Computed values

According to r2SCAN, CCuN [P6mm] has a direction-averaged hole mass mh (harmonic mean) of 2.155 mₑ.
At the MGGAC level, C₁₀H₁₀O₄S₂ [P-1] (at 4 gigapascals) shows a direction-averaged hole mass mh (harmonic mean) of 1.252 mₑ.
At the PBEsol level, GeO₇Sr₃Ti [I4mm] shows a direction-averaged hole mass mh (harmonic mean) of 1.470 mₑ.
At the GFN1-xTB (tight binding) level, Si [C2/m] shows a direction-averaged hole mass mh (harmonic mean) of 0.356 mₑ. Experiment gives Si (phase not stated) a hole mass of 0.16 m_e (lowest hole mass).
At the optB88-vdW level, Ba₂HgMoO₆ [I4/m] (remark: doubtful) shows a direction-averaged hole mass mh (harmonic mean) of 0.737 mₑ.
According to AK13, BeGeNa₂Sb₂ [P3m1] has a direction-averaged hole mass mh (harmonic mean) of 0.980 mₑ and a median optical excitation energy of 4.002 eV.
According to r2SCAN, Bi₄O₉Y₂ [C2/m] (remark: doubtful) has a direction-averaged hole mass mh (harmonic mean) of 2.567 mₑ.
At the SCAN+rVV10 level, B₂F₂O₃Pb [P31m] shows a direction-averaged hole mass mh (harmonic mean) of 1.681 mₑ.
At the r2SCAN level, ZrGeO4 [P4/nbm] (-1% biaxial strain in the (001) plane) (remark: doubtful) shows a direction-averaged hole mass mh (harmonic mean) of 2.068 mₑ.
At the r2SCAN+D3(BJ)-ATM level, C₆Cl₂N₄S₂ [P2₁/c] (remark: doubtful) shows a direction-averaged hole mass mh (harmonic mean) of 4.616 mₑ.
At the GLLB-SC level, CdS [R-3m] shows a direction-averaged hole mass mh (harmonic mean) of 1.327 mₑ. In the lab, CdS (P63mc) shows a hole mass of 0.8 m_e (density-of-states).
At the r2SCAN+D3(BJ) level, Cl₂GeLa₂ [R-3m] (+0.8% (0001) biaxial strain) (remark: doubtful) shows a direction-averaged hole mass mh (harmonic mean) of 0.877 mₑ.
According to r2SCAN+D3(BJ), C2H2BClF3N [P-1] (at 0.5 GPa) (remark: doubtful) has a direction-averaged hole mass mh (harmonic mean) of 4.495 mₑ.
According to HSE06, Ca3SnF2 [Cmcm] (remark: doubtful) has a direction-averaged hole mass mh (harmonic mean) of 1.549 mₑ.
According to PBEsol, Rb3NaAu2P2 [Pm] (remark: doubtful) has a direction-averaged hole mass mh (harmonic mean) of 1.425 mₑ.
At the PBEsol level, Bi₂O₆W [Aea2] ((100) biaxial strain, ε∥ = +2%, ε⊥ = 0) shows a direction-averaged hole mass mh (harmonic mean) of 3.277 mₑ, a strain energy of 4.960 meV/atom and an average of the two in-plane principal stresses (tension taken as positive) of 2.707 GPa.